{"compound": "WSSe", "system": "sheet, 2L, θ = 180°, S-over-hollow registry", "method": "HSE06@PBE", "remark": "doubtful", "electron affinity [eV]": 2.96}
{"compound": "PtSe2", "system": "sheet, bilayer, parallel stacking, Se above subsurface Se", "method": "DFT-LDA", "electron affinity [eV]": 4.82}
{"compound": "BiSbSeTe2", "system": "sheet, bilayer, 180° twist, Te on top of Sb", "method": "r²SCAN+rVV10", "remark": "doubtful", "electron affinity [eV]": 4.34}
{"compound": "BiSbSe2Te", "system": "sheet, bilayer, 180° twist, Se on top of Te", "method": "PBE0@PBE", "remark": "doubtful", "electron affinity [eV]": 4.20}
{"compound": "GaSe", "system": "sheet, two layers, turned 180°, Se over a hollow", "method": "HSE06@PBE", "electron affinity [eV]": 3.65}
{"compound": "MoSe2", "system": "sheet, parallel bilayer, Se-on-Se stacking", "method": "HSE06@PBE", "electron affinity [eV]": 3.53}
{"compound": "InGaSSe", "system": "sheet", "method": "r²SCAN+D3(BJ)", "remark": "doubtful", "electron affinity [eV]": 4.27}
{"compound": "Bi2Te3", "system": "sheet, bilayer, parallel stacking, Te above subsurface Te", "method": "rSCAN", "electron affinity [eV]": 4.39}
{"compound": "Bi2SeTe2", "system": "sheet", "method": "PBE+D3(BJ)", "electron affinity [eV]": 4.44}
{"compound": "InSe", "system": "sheet, two layers, parallel, Se over a hollow", "method": "PBE+D3", "electron affinity [eV]": 4.57}
{"compound": "MoTe2", "system": "sheet, bilayer, 0° twist, Te at the hollow site", "method": "rev-vdW-DF2", "remark": "doubtful", "electron affinity [eV]": 4.02}
{"compound": "InGaSe2", "system": "sheet, 2L, θ = 180°, Se-over-hollow registry", "method": "HSE06 hybrid DFT", "remark": "doubtful", "electron affinity [eV]": 4.03}
{"compound": "CdI2", "system": "sheet, bilayer, parallel stacking, I above subsurface I", "method": "HSE06@PBE", "electron affinity [eV]": 3.63}
{"compound": "MoSeTe", "system": "sheet", "method": "DFT-LDA", "remark": "doubtful", "electron affinity [eV]": 3.66}
{"compound": "SnS2", "system": "sheet, double layer, interlayer rotation 180°, S over a subsurface S site", "method": "DFT-LDA", "electron affinity [eV]": 5.50}
{"compound": "PtS2", "system": "sheet, parallel bilayer, S-on-S stacking", "method": "DFT-LDA", "electron affinity [eV]": 5.00}